Task: estimate the HISS result for a (100) slab of BaPd2SnSb in P4/nmm (4.7 Å thick film).
Answer: work function 3.77 eV

Q: What does GGA-PBEsol give for a (100) slab of LaBi3 in I4/mmm (11.8 Å thick film)?
A: The work function is 3.81 eV.

Q: What does DFT-LDA give for a (001) slab of LaIr4Ge6 in I-42m (4.5 Å thick film)?
A: The work function is 4.98 eV.

Q: What does DFT-LDA give for a slab cut parallel to the (100) plane of IrPTe (thickness t ≈ 10 Å (ordered-cell indices), S substitution at the outermost Te sites)?
A: The work function is 5.15 eV.

Q: What does GGA-PBEsol give for the (100) surface of TaMo3CN in Imm2 (6.4 Å film)?
A: The work function is 4.19 eV.

Task: estimate the rMS-RPBEl result for a (100) slab of Sn2SbSe4 in Fdd2 (3.5 Å thick film) (remark: doubtful).
Answer: work function 5.02 eV

Q: What does DFT-LDA give for the (111) surface of AuGa2 in Fm-3m (14.0 Å film) (remark: doubtful)?
A: The work function is 4.48 eV.

Task: estimate the GGA-PBEsol result for a slab cut parallel to the (001) plane of Ta2Pt4Ni3 (approximately 8 Å thick, indexed in the unit cell of the ordered structure).
Answer: work function 4.97 eV

Task: estimate the GGA-PBEsol result for a (0001) film of Ni2Sn3 (about 12 Å thick, with Ge for the outermost Sn).
Answer: work function 4.62 eV

Q: What does HSE06 hybrid DFT give for the (110) surface of Rh4CoNi5 in C2/m (10.5 Å film) (remark: doubtful: the run may have ended in a false, metastable or unconverged electronic or spin state)?
A: The work function is 4.19 eV.

Task: estimate the HSEsol result for a (110) slab of Pd2Ag2Al in I4/mmm (8.2 Å thick film).
Answer: work function 4.53 eV

Task: estimate the HSE06 hybrid DFT result for a (11-20) slab of Sc4RhInGa2 in R-3m (9.5 Å thick film).
Answer: work function 3.57 eV

Task: estimate the optB88-vdW result for a slab cut parallel to the (11-20) plane of CaZrP2 (approximately 9 Å thick, indexed in the unit cell of the ordered structure).
Answer: work function 3.84 eV

Q: What does GGA-PBEsol give for the (100) surface of GdOs2Si2 in I4/mmm (8.3 Å film)?
A: The work function is 4.49 eV.

Task: estimate the r2SCAN meta-GGA result for a (110) slab of SrZrPd2 in P4/mmm (4.8 Å thick film).
Answer: work function 2.85 eV

Q: What does GGA-PBEsol give for a (010) slab of La2WMoC3 in Cm (8.5 Å thick film)?
A: The work function is 2.97 eV.

Task: estimate the HSE06 hybrid DFT result for a (10-10) slab of CaCuSn in P-62m (19.1 Å thick film).
Answer: work function 3.05 eV

Q: What does r2SCAN meta-GGA give for a (110) slab of FeIr2Rh in Pmm2 (8.7 Å thick film) (remark: not the ground state; doubtful)?
A: The work function is 5.26 eV.

Q: What does GGA-PBEsol give for a (100) slab of ScZr2Zn5 in I4/mmm (8.9 Å thick film)?
A: The work function is 4.01 eV.

Task: estimate the HSE06 hybrid DFT result for a (100) slab of ScAlGe in P4/nmm (15.4 Å thick film).
Answer: work function 3.94 eV

Task: estimate the HSE06 hybrid DFT result for a (001) slab of Ti2Nb3N5 in C2/m (14.5 Å thick film).
Answer: work function 3.13 eV

Q: What does SOGGA give for the (001) surface of CaCu4P2 in P42/mnm (7.5 Å film)?
A: The work function is 4.30 eV.

Task: estimate the WC result for a (110) slab of Hf2ZrCoCu2Al3 in Amm2 (7.5 Å thick film).
Answer: work function 3.59 eV

Task: estimate the r2SCAN meta-GGA result for a sheet of Hf3ZrTiSe9Cl (middle pair).
Answer: work function 4.94 eV